Simulation summary

| compound | symmetry | system | functional | remark | result |
|---|---|---|---|---|---|
| Au2 Cu1 | Pnma | - | BLYP | - | theoretical energy gap 0.00 eV |
| Si3 Zr5 | Fmmm | hafnium replacing zirconium (14-fold site), substitution level 1/20 | DFT-LDA | - | N(E) within ~0.4 eV of EF 0.973 states/eV per atom |
| Mo1 Pt2 Si3 | Pmc21 | - | DFT (PBEsol) | - | N(E) within ~0.4 eV of EF 0.213 states/eV per atom |
| As1 Ca1 Zn1 | C2/m | - | PET-MAD-S 1.6 (machine-learned potential) | - | formation enthalpy -0.88 eV/atom |
| VNbO4 | P-421m | (100) surface, 7.0 Å film | r2SCAN meta-GGA | - | ionization energy 5.64 eV |
| Ag1 Cu1 Ga1 In1 Se4 | I-4 | - | PBEsol+D3(BJ) | - | theoretical HOMO-LUMO gap 0.025 eV |
| Co4 Fe1 Ni7 | P-1 | - | DFT (PBEsol) | - | bulk modulus 232 GPa |
| ordered Sn0.8Ge0.2Se | I4 | - | DFT (PBEsol) | - | volume 25.6 Å³ per atom |
| IrRh2Al3 | P4/mmm | neutral Ir vacancy, 24-atom cell, from the pure elements | DFT (PBEsol) | - | E_f 1.94 eV |
| BeP2 (beryllium diphosphide) | P41212 | (001) surface plane, 8.5 Å thick film | DFT (PBEsol) | - | ionization energy 5.45 eV |
| TlNiGaF6 | P312 | neutral Li interstitial, 27-atom cell, from the pure elements | mBEEF | doubtful: it includes the strain energy of another functional's geometry | E_f -1.10 eV |
| H6 Li2 O6 Pt1 | P-3 | nanosheet, 2 layers thick | r2SCAN meta-GGA | - | EA 1.26 eV |